DFT results

With HSE06, we obtain for a neutral Cu interstitial in LaAuO3 in P21/m (30-atom cell, from the pure elements) a formation energy E_f of 2.00 eV.
Calculations on neutral Ga_Ag in Ag₃GaBi₃S₈ in R-3m, rhombohedral (30-atom supercell, referenced to the pure elements) with LDA (remark: doubtful: it includes the strain energy of another functional's geometry) yield a formation energy E_f of -0.98 eV.
Calculations on a neutral Mo-on-W antisite (next to 12 Co, 1 Mo and 3 W) in NbW2MoCo8 in P3m1 (36-atom cell, from the pure elements) with PET-OMat-S (machine-learned potential) yield a formation energy E_f of -0.02 eV.
Calculations on neutral Va_Y (next to 3 Se and 3 Te) in Y₈SbTe₄Se₃ in R-3m, rhombohedral (32-atom supercell, referenced to the pure elements) with rev-vdW-DF2 (remark: doubtful: it includes the strain energy of another functional's geometry) yield a formation energy E_f of 1.07 eV.